DFT results

Compound	Space group	Case	Theory	Refractive index at λ = 589 nm from the Bethe–Salpeter equation	observed
t-ZrO2	-	shear strain of +3% between the [100] and [001] directions	HSE06+BSE	2.335	ZrO2 (tetragonal, P42/nmc): refractive index = 2.05 (film, visible region, approximate)
LuScGe2O7	C2	-	HSE06+BSE	1.957	-
akimotoite (MgSiO3)	R-3	+4.5% shear strain between [11-20] and [0001]	HSE06+BSE	1.790	unstrained MgSiO3 (clinoenstatite, P21/c): refractive index = 1.654 (at 589 nm)
Ba2CdH6	Fm-3m	-	G0W0+BSE	2.413	-
ScGaN2	Pmn2_1	fixed ScInN2 cell	HSE06+BSE	2.809	-
matlockite-type BaFI	P4/nmm	-	HSE06+BSE	2.050	-
RbKLi2Se2	P4mm	(110) in-plane biaxial strain of +3%	HSE06+BSE	2.362	-
GaAlB2N4	Cm	-	HSE06+BSE	2.299	-
RbLi2SeCl	I4mm	-	HSE06+BSE	2.025	-
CdY2SiO6	R-3	fixed CdLa2SiO6 cell	G0W0+BSE	2.146	-
Sr3Ta2O8	R-3m	fixed Ba3Ta2O8 cell	HSE06+BSE	1.914	-
BeGa2SiN4	I-42m	on the lattice of BeAl2SiN4	HSE06+BSE	2.263	-
zinc-blende MgSe	-	-	HSE06+BSE	2.393	MgSe (halite type, Fm-3m): refractive index = 2.48 (at 589 nm)
ilmenite-type ZnSiO3	-	under uniaxial strain of -0.75% in the [1-100] direction	HSE06+BSE	1.926	unstrained ZnSiO3 (amorphous): refractive index = 1.65 (at 589 nm)
t-HfO2	-	-	HSE06+BSE	2.251	HfO2 (phase not stated): refractive index = 2.08 (at 480 nm)
HfZrO4	P-4m2	periodic 1/1 multilayer	HSE06+BSE	2.351	-
InAlO3	P21/m	-	HSE06+BSE	1.896	-
LiBaOH	P4/nmm	-	HSE06+BSE	2.185	-
Ac2O3	P-3m1	-	HSE06+BSE	2.199	-
ScInAlN3	P3m1	+2% (0001) biaxial strain, out-of-plane dimension fixed	G0W0+BSE	2.909	-
wurtzite BeS	P6_3mc	(11-20) in-plane biaxial strain of +0.75%	HSE06+BSE	2.487	-
MgGeN2	R-3m	+1.5% biaxial strain in the (10-10) plane	HSE06+BSE	2.547	-
GaAl3N4	C2/m	-1.5% (001) biaxial strain, out-of-plane dimension fixed	HSE06+BSE	2.372	-
AlN	P42/mnm	-1% biaxial strain in the (110) plane	HSE06+BSE	2.155	unstrained AlN (P63mc): refractive index = 2.2
ZnCdH2O2F2	Pm	-	HSE06+BSE	1.753	-
Li2Al2Se3Te	C2	-	HSE06+BSE	2.558	-
c-BN	-	(111) in-plane biaxial strain of -1%	HSE06+BSE	2.241	unstrained BN (zincblende, F-43m): refractive index = 2.117 (visible range)
Sr2ZnO2I2	C2/m	-	HSE06+BSE	2.248	-
zinc-blende BeSe	F-43m	-	HSE06+BSE	2.582	-
CsBeBr3	C2/m	-	HSE06+BSE	1.872	-
BaGaAlSe4	P4/nbm	-	HSE06+BSE	2.601	-
chalcopyrite MgSiN2	I-42d	-	G0W0+BSE	2.140	-